Simulation summary

PBE0-D3(BJ) predicts that gaseous Si5H12 has a μ of 0.01 D, an E$_{HOMO}$ of -8.01 eV, a computed HOMO-LUMO separation of 7.59 eV, a zero point energy of 263.5 kJ/mol, a S°_298 of 445 J/(mol K) and a strongest IR band position (harmonic) of 853 cm^-1.

DFT-LDA gives wurtzite Al0.83Sc0.17N with Y on 4.17% of the cation sites (stress-free, one quasi-random Al38Sc8Y2N48 cell, uniform polarization reversal through the layered hexagonal structure) a spontaneous polarization P$_{s}$ (half the switched charge along c) of 120.7 μC/cm2.

one-shot HSE06 on r2SCAN+rVV10 orbitals and geometries predicts that a substrate-free Hf$_{0.5}$Zr$_{0.5}$O$_{2}$ film with a thickness of 8 cation layers, cut parallel to the (101) plane of the polar Pca21 crystal (polar axis c, Hf and Zr in alternate planes, in-plane lattice relaxed, with areas as cut, with 1 × (OH⁻ added on the positive face and H⁺ added on the negative face) per 37 Å² cell) (remark: not checked against measurements) has a surface energy (mean of both faces, relative to the crystal and free H2O at 0 K) of 1.11 J m-2, a ΔE vs. bulk m-phase (P21/c) and free H$_{2}$O at 0 K of 385.2 meV per cation and an E(parent bulk) − E(monoclinic P21/c bulk) of 66.1 meV per cation.

GGA-PBEsol gives polar orthorhombic (Pca21) HfO$_{2}$ with Cr on 18.8% of the cation sites and compensating vacancies on 4.69% of the O sites (stress-free, one quasi-random Hf26Cr6O61 cell) a mean static relative permittivity at constant strain of 22.4, a static relative permittivity ε$_{r}$ along the long axis a at constant strain of 20.2, a b-axis static k value at fixed strain of 23.4 and an ε$_{c}$ at fixed strain (static, polar axis) of 23.7.